At the HSE level, Lu3LaN2Se2F2 [#8] (biaxial ε∥ = -1%, (010) plane) shows a computed Eg (direct) of 2.869 eV.

According to r2SCAN0, RhScSe [#216] has a computed Eg (direct) of 0.922 eV.

At the HSE level, PdCaSb2O6 [#146] shows a computed Eg (direct) of 2.132 eV.

According to HSEsol, RhKSe2 [#164] has a computed Eg (direct) of 2.043 eV.

According to HSE, ZnAs2 [#98] (at the lattice parameters of CdAs2) has a computed Eg (direct) of 1.052 eV. Measurements on unstrained ZnAs2 (P21/c) find a band gap of 0.9 eV (298 K).

At the HSE level, Sn3SbO4F3 [#146] shows a computed Eg (direct) of 4.034 eV and a hole conductivity effective mass (directional harmonic mean) of 3.360 m0.

At the HSE level, CuYBaSe3 [#63] (biaxial ε∥ = -1%, (001) plane) shows a computed Eg (direct) of 2.092 eV.

At the GAM level, HgLi4P2 [#166] shows a computed Eg (direct) of 1.549 eV.

According to evGW0@r2SCAN, Zn2Cd2CaTe5 [#160] has a computed Eg (direct) of 1.874 eV.

At the HSE level, Ca2KRbP2 [#99] shows a computed Eg (direct) of 2.546 eV and a hole conductivity effective mass (directional harmonic mean) of 1.123 m0.

According to r2SCAN+D3(BJ), LiI [#164] (ε_[1-100] = +0.5%, uniaxial) has a computed Eg (direct) of 4.815 eV. In experiments on unstrained LiI (rock salt, Fm-3m), the band gap is 6.1 eV (mostly low-temperature values).

According to DD-r2SCANH+SOC, Cd3LiTlO4 [#8] has a computed Eg (direct) of 2.618 eV.